Simulation summary

compound, symmetry, system, theory, remark, result
6H-perovskite Ir2MgBa3O9, -, -, r2SCAN, -, "max. atomic moment 0.34 Bohr magnetons; saturation magnetisation μ_0M_s 0.00 T; abs(P(EF)) 0.00 %; lowest energy among non-FM spin configurations, referenced to FM -17 meV per magnetic atom"
BaHo2PdO5, P4/mbm, -, "PBEsol, with HSE06's band energies", -, "share of electron resistivity from LA and TA phonon scattering (nearest 5%) 0.00 %; electron momentum relaxation time 2 fs; electron mobility μe along the most favorable axis, from full electron–phonon matrix elements 3 cm²/(V s); magnitude of the Seebeck coefficient at an electron concentration of 10¹⁸ cm⁻³ in that model 680 μV K⁻¹; HSE06 electron DOS effective mass 7.75 m0; in-plane (basal) mobility of electrons in a uniaxial crystal 1 cm²/(V s)"
Sn2Cs2O3, No. 62, -, "AMSET without the carriers' screening of phonons (r2SCAN's bands fitted to HSE06's, with spin-orbit coupling)", -, "POP share of the total electron scattering rate at 900 K (pure crystal) 94 %; ratio of the maximum n-type power factor along the best axis to the worst-axis power factor at the same carrier concentration (AMSET, 900 K) 3.4; n-type PF_max at 900 K (AMSET, best axis) 4.4 μW/(cm K²); σ (AMSET, ne = 10¹⁹ cm⁻³, T = 900 K) 1 S/cm; AMSET-calculated mobility at 900 K for an electron concentration of 10¹⁹ cm⁻³ 1 cm²/(V s)"
K3SbO4, P2/c, (10-1) surface, r2SCAN, -, VBM depth below vacuum 4.11 eV
Zn3Ta2O8, C2/c, "gap: G0W0, wavelength: 589, thickness: 500", "r2SCAN with independent particles and G0W0's gap, where absorption reaches 1 per μm", "by direct transitions alone, 0.21 eV above the indirect gap", optical absorption edge taken at α = 1 μm⁻¹ 6.09 eV
Ga2MgGeN4, No. 121, -, r2SCAN, -, "largest eigenvalue of κ_lat (r2SCAN, phonon BTE, T = 300 K) 89.47 W/(m K)"
CoVAs, No. 62, -, "r2SCAN+DMFT at 600 K with a fixed double counting, paramagnetic, with an assumed rate for phonons", -, DMFT resistivity at 600 K 171 micro-ohm cm
Mn2InMo3Se8, R-3m, -, "HSE06, on the structure from r2SCAN", -, high-frequency dielectric constant ε∞ 8.41